DFT results

PET-OMat-S (machine-learned potential) run on SrCuPtGa2 (space group I-4m2) finished: formation energy = -0.5 eV per atom
DFT-PBEsol run on ZrSi2CGe2 (space group Imm2) finished: formation energy = 0.1 eV per atom
SCAN run on WPt3 (space group Pmmm) (remark: doubtful: it includes the strain energy of another functional's geometry) finished: formation energy = -0.3 eV per atom
SOGGA run on ZrSnSe4 (space group P2/m) (remark: doubtful: it includes the strain energy of another functional's geometry) finished: formation energy = -0.8 eV per atom
TM run on FrAg3S2 (space group P-3m1) (remark: doubtful: it relaxed to a cell whose proportions differ from the given one's by over 8%) finished: formation energy = -0.4 eV per atom
DFT (r2SCAN) run on BeZnCdS2Se (space group P21) finished: formation energy = -0.9 eV per atom
optB88-vdW run on La2OS2 (space group P4/nmm) finished: formation energy = -2.9 eV per atom
DFT (LDA) run on MgBi2Te4 (space group R-3m) (remark: doubtful: it includes the strain energy of another functional's geometry) finished: formation energy = -0.4 eV per atom
vdW-DF3-opt2 run on K3Ag3Bi2 (space group R-3m) finished: formation energy = -0.3 eV per atom
DFT-PBEsol run on Sc3GaAl3Ge2 (space group P-62m) finished: formation energy = -0.6 eV per atom
PET-OMat-S (machine-learned potential) run on MgCu2SiTe4 (space group I-42m) finished: formation energy = -0.3 eV per atom
rev-vdW-DF2 run on ordered Ga0.75Al0.25P0.5As0.5 (space group R3m) (remark: doubtful: it includes the strain energy of another functional's geometry) finished: formation energy = -0.4 eV per atom